Simulation summary

Task: estimate the r²SCAN result for CdSO3 (cadmium sulphite) (space group #14).
Answer: distance to the convex hull 106 meV/atom, cohesive energy 3.86 eV atom⁻¹ and calculated density 4.61 g/cm^3

Task: estimate the r²SCAN result for V11Cr (space group Cmmm).
Answer: density of states at the Fermi energy 1.34 per eV per atom

Task: estimate the r²SCAN+rVV10 result for RbGe2Cl5 (space group #63).
Answer: effective mass of holes in the a direction 0.19 m0, effective mass of holes in the c direction 5.2 m0 and b-axis hole mass mh,b 46 m0

Q: What does r²SCAN+rVV10 give for Sr2GeSe4 (space group P21/m)?
A: The energy separation ΔE to the next valence band is 0.24 eV.